DFT results

Crystal & Functional & Remark & Result \\
\hline
TiAl$_{3}$(001) (I4/mmm)/Cu$_{2}$HgGeS$_{4}$(001) (I$\bar{4}$2m) interface & r²SCAN+rVV10 & this method failed a lab check: work of separation & separation work 2.21 J m⁻² \\
Co$_{2}$B(110) (I4/mcm)/TiN(100) (Fm$\bar{3}$m) interface & r²SCAN+rVV10 & - & separation work 2.97 J m⁻²; d$_{min}$ (film–substrate) 1.94 Å; contact potential difference Φ(film) − Φ(substrate) 1.99 eV \\
ZnGeP$_{2}$(110) (I$\bar{4}$2d)/NaHoS$_{2}$(10$\bar{1}$4) (R$\bar{3}$m) interface & r²SCAN+rVV10 & - & separation work 0.654 J m⁻²; d$_{min}$ (film–substrate) 2.37 Å; interface dipole (ID) 1.24 eV \\
Ta$_{3}$S$_{2}$(010) (Aem2)/SrTa$_{2}$O$_{6}$(100) (Pnma) interface & r²SCAN+rVV10 & this method failed a lab check: work of separation & separation work 1.03 J m⁻² \\
WO$_{3}$(001) (P4/nmm)/KF(100) (Fm$\bar{3}$m) interface & r²SCAN+rVV10 & - & separation work 0.132 J m⁻²; d$_{min}$ (film–substrate) 3.07 Å; interface dipole (ID) 0.324 eV \\
I4/mmm In(101) on Fm-3m Pd(100), fit 4 & r²SCAN+rVV10 & - & separation work 3.57 J m⁻²; d$_{min}$ (film–substrate) 2.63 Å; contact potential difference Φ(film) − Φ(substrate) -1.13 eV \\
I4/mmm In(101) on P-62m Pd2Si(0001) & r²SCAN+rVV10 & - & separation work 2.07 J m⁻²; d$_{min}$ (film–substrate) 2.70 Å; contact potential difference Φ(film) − Φ(substrate) -0.688 eV \\
I4/mmm Ba2PbO4(001) on F-43m AlAs(110) & r²SCAN+rVV10 & - & separation work 0.953 J m⁻²; d$_{min}$ (film–substrate) 1.71 Å; interface dipole (ID) -2.96 eV \\